Calculated properties

r²SCAN+rVV10 predicts that Na2CeSbTe4 (No. 10) has a theoretical energy band gap of 0.54 eV.
GW (G0W0@r²SCAN) predicts that arsenic selenide (No. 12) has a theoretical energy band gap of 1.09 eV. In the lab, As2Se3 (amorphous) shows an optical gap of 1.7 eV (optical absorption edge).